DFT results

| crystal | space group | method | mean distance from the N site to its 3 nearest neighbours [Å] |
|---|---|---|---|
| As2 Ba1 N1 | C2/m, No. 12 | r2SCAN | 1.803 |